DFT results

When In4BiSb2Se (space group I-42m) is calculated with PBEsol, the bulk modulus K is 38 GPa.
When KTlH$_2$I$_4$ (space group I422) is calculated with PET-MAD-S 1.6 (machine-learned potential), the bulk modulus K is 13 GPa.
When HfTaCSb (space group P6$_3$mc) is calculated with PBEsol, the bulk modulus K is 176 GPa.
We ran PET-OMAD-S (machine-learned potential) on Ca$_2$AuSn (space group P4/mmm) and found that its bulk modulus K is 47 GPa.
We ran PBEsol on Ba3Mg3SbAs2H3 (space group R3) and found that its bulk modulus K is 39 GPa.
We ran PBEsol on BaZnCuSi (space group R3m) and found that its bulk modulus K is 58 GPa.
When CoPtSi$_4$ (space group P4/mmm) is calculated with PBEsol, the bulk modulus K is 176 GPa.
When NiAuTe (space group F-43m) is calculated with vdW-DF3-opt1, the bulk modulus K is 115 GPa.
We ran PBEsol on Ga$_6$AlN$_7$ (space group I-4m2) and found that its bulk modulus K is 190 GPa.
When Rb$_2$Ag$_2$TiSe$_4$ (space group C222) is calculated with PET-MAD-S 1.6+D3(BJ) (machine-learned potential), the bulk modulus K is 27 GPa.
We ran rVV10 on Al2ZrN2 (space group R-3m) and found that its bulk modulus K is 158 GPa.
We ran HSE06 on ScNiCuAl (space group F-43m) and found that its bulk modulus K is 122 GPa.
When PbZn$_3$S$_4$ (space group P-43m) is calculated with PET-OMat-S (machine-learned potential), the bulk modulus K is 55 GPa.
We ran PET-OMat-S (machine-learned potential) on CoMn7 (space group Fm-3m) and found that its bulk modulus K is 127 GPa.
We ran EAM (force field) on W$_5$Au (space group Cmmm) and found that its bulk modulus K is 267 GPa.
When cubic Rb2NaRhF6 (space group Fm-3m) is calculated with PBEsol, the bulk modulus K is 46 GPa.
We ran r2SCAN on CdCN2 (space group C2/m) and found that its bulk modulus K is 99 GPa.
We ran PBEsol on BeZn$_4$Se$_3$Te$_2$ (space group Imm2) and found that its bulk modulus K is 61 GPa.
We ran PBEsol on Y$_2$IrAuC (space group P4/mmm) and found that its bulk modulus K is 134 GPa.
When K$_3$RbAu$_2$P$_2$ (space group Pm) is calculated with SevenNet-l3i5 (machine-learned potential), the bulk modulus K is 18 GPa.
We ran r2SCAN on MgSnPSb (space group I212121) and found that its bulk modulus K is 49 GPa.
When ScGaAlN$_3$ (space group P-3m1) is calculated with PBEsol, the bulk modulus K is 231 GPa.
When Fr$_2$AgSbBr$_2$Cl$_4$ (space group I4/mmm) is calculated with PBEsol, the bulk modulus K is 29 GPa.
We ran PET-MAD-S 1.6 (machine-learned potential) on NaRa$_2$O$_6$I (space group Fm-3m) and found that its bulk modulus K is 72 GPa.
When Zr3Zn (space group Pm-3m) is calculated with HSE06, the bulk modulus K is 96 GPa.
We ran PET-MAD-S 1.6 (machine-learned potential) on Al$_4$AuCu (space group I422) and found that its bulk modulus K is 117 GPa.
We ran PBEsol on MgAuCu2 (space group I4/mmm) and found that its bulk modulus K is 124 GPa.
We ran PET-OMat-S (machine-learned potential) on NbNi$_2$Zn$_3$ (space group P4/mmm) and found that its bulk modulus K is 145 GPa.
We ran PBEsol on LaPtSb (space group F-43m) and found that its bulk modulus K is 97 GPa.
When V4GaAlN2 (space group P-6m2) is calculated with PET-MAD-S 1.6 (machine-learned potential), the bulk modulus K is 197 GPa.
When ordered Mg$_{1.5}$Zn$_{0.5}$Si (space group Pn-3m) is calculated with HISS, the bulk modulus K is 62 GPa.
When ordered Pd$_4$Te$_{0.5}$S$_{0.5}$ (space group P-4) is calculated with PET-MAD-S 1.6 (machine-learned potential), the bulk modulus K is 137 GPa.